- LaInTeSe (Pm): r2SCAN meta-GGA directionally averaged hole effective mass (harmonic mean) 0.425 mₑ